## tungsten disilicide (I4/mmm, no. 139), V_W–F complex, F adjacent to 1 Si
r2SCAN meta-GGA results
F LVM energy (lowest of 3 modes, fixed host): 31 meV
second-lowest of the three local vibrational mode energies of F (host atoms fixed): 31 meV
energy of the highest of the three local vibrational modes of F in a frozen host lattice: 67 meV

## interstitial Rh in amorphous TeO$_2$, charge state q = +2, lowest-energy site per supercell, averaged over supercells
r2SCAN meta-GGA results
remark: this method missed its lab check; a learned potential made the glass
distance between Rh and the closest atom: 2.01 Å

## reaction CH3OH* → CH3* + OH* on Ir(111) precovered with 1.9 hfac per nm², 1.61 nm² cell, hfac: hexafluoroacetylacetonate
RPBE//rev-vdW-DF2 results
remark: the clean surface's cell may differ in width
transition-state energy relative to that on the clean surface, both referenced to the gas phase: 0.35 eV

## alpha-gallium nitride, Ta interstitial, M$_{tot}$ = 1 μ_B at q = +2, M$_{tot}$ = 0 μ_B at q = +1, metastable state at q = +1
r2SCAN + one-dimensional multiphonon theory with HSE06 coupling results
remark: the same atoms are lower as another defect; one charge would lose its carrier to a band; one vibration describes it poorly; other routes probably dominate; such values missed their lab check badly, and real capture can be far faster
direct nonradiative multiphonon electron capture cross section at T = 300 K, initial charge state +2: 7.7e-18 cm²

## V_O near the interface of HfO$_2$/SiO$_2$ on Si$_{0.5}$Ge$_{0.5}$(001) pseudomorphically strained to Si, 0.3 Å into the Si0.5Ge0.5 from interface 1, the upper (001) face of Si0.5Ge0.5 against SiO2, total charge 0, reaction: Si-Si + HF → Si-F + H-Si
r2SCAN+rVV10 + transition-state theory with a kT/h prefactor results
remark: one path at one site in one model; an end point may not be fully relaxed; more than one step, with one saddle converged; not checked against measurements
decadic logarithm of the ZPVE-corrected rate constant of the reverse reaction in s⁻¹ at 125 °C: -8.3
decadic logarithm of the ZPVE-corrected rate constant of the reverse reaction in s⁻¹ at 400 °C: 0.6

## (Zn, W) co-doped layered hexagonal GaN with 25% Zn and 8.33% W on the cation sites, layers held flat, unstressed, disorder represented by a single Ga$_{32}$Zn$_{12}$W$_4$N$_{48}$ quasirandom cell
r2SCAN+rVV10 results
remark: not checked against measurements
cell length a: 3.338 Å
c: 4.735 Å

## tungsten (Im$\bar{3}$m, no. 229), argon replacing tungsten at the pure screw (1/2)⟨111⟩ dislocation, b = 1/2⟨111⟩, line direction ⟨111⟩, defect spacing of 8.2 Å along the line
r2SCAN on PBEsol geometries results
remark: this method missed its lab check
defect–dislocation binding energy, positive for attraction: 1.81 eV

## rock-salt magnesium oxide, Ba substituting for Mg, electrically neutral
PBEsol (partly with r2SCAN force constants) + T-matrix results
remark: not checked against measurements
minimum resonant phonon-scattering frequency, sharp or broad, from the phase shifts δ(ω): 3.2 THz

## amorphous Si2N2O with 1.7 NH2, 3.4 OH and 3.4 NH per nm², C atom (in CH3O3S, which has no bond to the surface; bonded to 3 H and S) of reacted MeSO3H (split into CH3O3S (with no bond to the surface) and H (on N)), coverage 0.85 per nm²
HSE06 ΔSCF on r2SCAN+rVV10 geometries results
remark: its lab check passed, but had no case like this; one small patch, and a learned potential made the glass; the surface is metastable, as it has a lower form; other products may be lower
E$_B$(C 1s) (adsorbate-free surface E$_{vac}$ = 0, calibrated to one experimental line): 290.19 eV

## bixbyite indium oxide (Ia$\bar{3}$, no. 206), Be substituting for In, charge 0, spin 1/2, on the In site with 6 O at a mean 2.19 Å, about C1 symmetry, nucleus: In with 6 O at 2.09 to 2.21 Å, 2.18 Å from the atom with the most spin
PBEsol on HSE06 geometries results
remark: a lower, rearranged state exists; the isotropic part lacks core polarization
A$_{iso}$(¹¹⁵In): -119 MHz
anisotropic ¹¹⁵In hyperfine interaction constant b (A∥ = a + 2b): -2.55 MHz

## V_O near the a-ZrO$_2$/a-SiO$_2$ interface, d = 0.3 Å from interface 2 into a-SiO$_2$, first shell 1 Si / 2 Zr
HISS results
remark: one site in one model; a metastable level in HSE06; the same calculation in HSE06 missed its lab check
(+1/0) charge transition level above the VBM of amorphous ZrO$_2$: 3.75 eV

## layered hexagonal (held flat) ZnO with La on 8.33% of the cation sites and compensating vacancies on 4.17% of the cation sites, stress-free, one quasi-random Zn42La4O48 cell
r2SCAN meta-GGA results
remark: not checked against measurements
energy referenced to the wurtzite polymorph: 123.3 meV per formula unit

## BN (F-43m), Mn migration by the interstitial mechanism, path: the lowest for long-range travel, charge +2
DFT (PBEsol) results
remark: a change of spin could lower the barrier; not checked against measurements
activation energy for migration: 2.88 eV

## one Cs atom on a substrate-free 1T-ZrS$_2$ single layer with an isolated S vacancy in the upper atomic plane of S, at its adsorption site for approach from above
r2SCAN+rVV10 results
remark: this method missed its lab check
height above the mid-plane of the sheet: 3.32 Å

## short-circuited metal-insulator-metal stack (metal: Al(111), insulator: wurtzite AlN(0001)), film: 12 cation layers, single domain, electrodes: FCC Al strained to film, interfaces: abrupt, layer numbering: ascending in the direction of P
r2SCAN+rVV10 results
remark: not checked against measurements; an electrode reconstructed
PDOS of cation plane 7 at the Fermi level: 5.2e-07 per eV per cation
PDOS of cation plane 8 at the Fermi level: 2.9e-06 per eV per cation
PDOS of cation plane 9 at the Fermi level: 3.9e-05 per eV per cation
PDOS of cation plane 10 at the Fermi level: 0.00034 per eV per cation
PDOS of cation plane 11 at the Fermi level: 0.0042 per eV per cation
PDOS of cation plane 12 at the Fermi level: 0.032 per eV per cation

## indium gallium zinc oxide (R3m, no. 160), W substituting for In, ordered model, q = +2, S = 1/2, without phonon-carrier scattering, n$_{def}$ = 1×10²⁰ cm⁻³
r2SCAN + T-matrix and Boltzmann transport results
remark: this method missed its lab check on dopants that give free carriers; leaves out scattering by the defect's spin or reorientation; the change in the bonds probably reaches beyond the atoms calculated; the real, disordered material conducts heat much less well
average phonon-defect scattering rate at 0.5 THz due to the mass difference only: 0.0059 ns⁻¹
average phonon-defect scattering rate at 1 THz due to the mass difference only: 0.10 ns⁻¹
average phonon-defect scattering rate at 1.5 THz due to the mass difference only: 0.70 ns⁻¹
average phonon-defect scattering rate at 2 THz due to the mass difference only: 5.5 ns⁻¹
average phonon-defect scattering rate at 3 THz due to the mass difference only: 14 ns⁻¹
average phonon-defect scattering rate at 4 THz due to the mass difference only: 28 ns⁻¹

## OH-terminated m-HfO$_2$(001) (7.6 bridging OH nm⁻²), Cl atom (bonded to Mo) of intact adsorbed MoO2Cl2, adsorbed at an areal density of 0.95/nm²
r2SCAN+rVV10 results
r(Cl-Mo): 2.28 Å
vertical distance above the highest heavy atom of the adsorbate-free surface: 3.2 Å

## Ge:Zn (Fd-3m, 3.12 at.% substitutional, N_Zn = 1.4×10²¹ cm⁻³), periodic dopants in the neutral charge state, undoped r2SCAN lattice vectors, spin-orbit effects omitted, bottom of the conduction band taken at L
TASK on r2SCAN geometries results
remark: not checked against measurements
unfolded spectral weight at the Fermi wave vector k$_F$: 63 %
site-projected band weight on Zn (Fermi surface): 4.9 %
wavefunction weight of the undoped band on the replaced atom at k$_F$: 3.1 %

## H* on Ni/Si-terminated NiSi(111) bearing 7.8 Ni* per nm², in-plane cell area 1.16 nm²
RPBE//rev-vdW-DF2 results
remark: the same calculation in rev-vdW-DF2 missed its lab check on clean surfaces
formation energy with H$_2$(g) as the reference state: -0.51 eV
adsorption energy relative to that on the clean surface (positive = destabilized): 0.02 eV

## gas-phase Rh(hfac)(CO)$_2$ + SiH$_2$Cl$_2$ oxidative addition yielding Rh(SiH$_2$Cl)(hfac)Cl(CO)$_2$, hfac: hexafluoroacetylacetonate
PBE0-D3(BJ)//ωB97X-D3(BJ) results
remark: the same calculation in ωB97M-V missed its lab check on activation energies
activation enthalpy ΔH‡ at 298 K for the singlet pathway from isolated reactants: 87.0 kJ/mol

## Ti2AlC (P63/mmc), Be migration by the vacancy mechanism, on Al's site, paired with a vacancy of Al
optB86b-vdW on r2SCAN geometries results
remark: the same calculation in r2SCAN missed its lab check
diffusion activation energy at constant vacancy concentration: 0.78 eV

## amorphous indium gallium zinc oxide with an atomic ratio of In:Ga:Zn = 1:3:2, O atom (of those within 4 Å) whose 1s level changes most at an O vacancy (charge 0)
LAK on r2SCAN geometries results
remark: such values missed their lab check; a learned potential made the glass; some sites include a lasting rearrangement of the glass
average absolute ¹⁷O quadrupole coupling constant C_Q for 32 sites: 3.96 MHz
¹⁷O C_Q magnitude (min of 32 sites): 1.55 MHz
32-site maximum of the magnitude of C_Q = eQV_zz/h for O-17: 5.78 MHz
site-to-site variation in the absolute ¹⁷O quadrupole coupling constant C_Q (1σ, 32 sites): 1.21 MHz
¹⁷O NMR quadrupolar coupling magnitude abs(C_Q), averaged over the 10 sites with 2 O–Ga and 1 O–Zn bonds each: 4.61 MHz
¹⁷O NMR quadrupolar coupling magnitude abs(C_Q), averaged over the 5 sites with 1 O–Ga and 3 O–Zn bonds each: 3.22 MHz

## HfO$_2$ + 3.12 at.% Y + 3.12 at.% P (cation basis), orthorhombic Pbca, antipolar, unstressed, disorder represented by a single Hf$_{30}$YPO$_{64}$ quasirandom cell
r2SCAN+rVV10 results
ECN of O: 3.2
mean O bond length: 2.093 Å

## unmodified ZrN (100) surface, ordered monolayer of the phosphonic acid C6H7O3P (R-PO(OH)2 → RPO3H* + ½ H2, R = phenyl), Γ = 3.82 molecules nm⁻², 2/cell
r2SCAN+rVV10 on rev-vdW-DF2 geometries results
remark: this kind of calculation missed its lab check; such changes were mostly too negative
ΔΦ: 0.11 eV

## unmodified RuAl (110) surface, ordered monolayer of the amine C8H19N (R-NH2 → RNH2*, R = octyl), Γ = 3.19 molecules nm⁻², 2/cell
rev-vdW-DF2 results
remark: this kind of calculation missed its lab check; r2SCAN+rVV10's magnetism here may be an artefact; such changes were mostly too negative
ΔΦ: -2.31 eV

## wurtzite cadmium selenide (P6$_3$mc, no. 186), Nb substituting for Cd
r2SCAN+rVV10 results
remark: the spin is unsure
no. of unpaired electrons for defect charge +3: 0.0
no. of unpaired electrons for defect charge +2: 1
no. of unpaired electrons for defect charge +1: 2
m$_{loc}$(Nb), q = +2, PAW-sphere projection: 0.74 μB
m$_{loc}$(Nb), q = +1, PAW-sphere projection: 1.43 μB

## Ge (Fd-3m), In on Ge's site at the perfect screw dislocation, Burgers vector 1/2⟨110⟩, line along ⟨110⟩, core structure: glide set, reconstructed with a double period, one defect per 16.1 Å of line
HSE06 on r2SCAN geometries results
remark: the same calculation in r2SCAN missed its lab check in Si; the clean core has a lower form, which was corrected for; an electronic state is unsure
binding energy to the dislocation (positive = attractive) at a Fermi level 0.17 eV above the VBM: 0.39 eV
binding energy to the dislocation (positive = attractive) at a Fermi level 0.42 eV above the VBM: 0.39 eV

## rutile tin dioxide (P4$_2$/mnm, no. 136), Ca substituting for Sn, charge +1, spin 3/2, about Cs symmetry, nucleus: Sn with 6 O at 2.00 to 2.11 Å, 2.09 Å from the atom with the most spin
HSE06 hybrid DFT results
remark: the ground state is unsure
Voronoi atomic spin population ρ: -0.014 electrons
s-orbital spin population in the atom's PAW sphere: -0.008 electrons
p-projected spin magnetization within the atom's PAW sphere: -0.016 electrons
d-orbital spin population in the atom's PAW sphere: -0.005 electrons
f-orbital spin population in the atom's PAW sphere: 0.003 electrons

## adsorbate-free Cu(110) surface, ordered monolayer of the carboxylic acid C5H10O2 (R-COOH → RCOO* + ½ H2, R = butyl), Γ = 3.72 molecules nm⁻², 1/cell
optB88-vdW on rev-vdW-DF2 geometries results
remark: this kind of calculation missed its lab check; such changes were mostly too negative; noisy by about 0.05 eV; a thicker slab binds a little more weakly
ΔΦ: -0.28 eV

## pristine Mo(110) after an uptake of 10.7 S atoms nm⁻², recoil ejection of S from the surface, PKA: outermost S with 3 S–Mo bonds to the surface, direction: outward normal, cell: 0.84 nm², temperature: 0 K
r2SCAN molecular dynamics results
remark: not checked against measurements
estimated final outward KE of ejected S following a recoil of 5.605 eV: 0.19 eV
estimated final outward KE of ejected S following a recoil of 7.602 eV: 2.24 eV

## intermediate in the gas-phase ligand metathesis Ti(CH$_3$)Cl$_3$ + AlH(CH$_3$)$_2$ → TiH(CH$_3$)Cl$_2$ + Al(CH$_3$)$_2$Cl, 2S+1 = 1, both reactant-side and product-side bonds present
ωB97X-D3(BJ) results
ΔS with respect to the free reactants at 298 K and 1 bar: -174.5 J/(mol K)
length of the additional Ti-Al bond between the two reactants: 2.98 Å
Mayer bond index of the additional Ti–Al bond joining the two reactants: 0.22
Hirshfeld charge of the first reactant fragment: -0.02 e

## an extra Cl atom in amorphous TiN, in one cell, at the highest saddle of the easiest endless path, with nearby atoms Ti 2.23, Ti 2.39, Ti 2.46, Ti 2.54, N 2.55, Ti 2.66, Ti 2.76 Å away
r2SCAN meta-GGA results
remark: a learned potential made the glass; no mode is imaginary here, as the unstable one also moves the host
lowest of the three normal-mode frequencies of chlorine in a rigid host: 196 cm^-1
middle of the three Cl normal-mode frequencies in a rigid host: 355 cm^-1
highest of the three local vibrational mode (LVM) frequencies of Cl in the frozen host: 420 cm^-1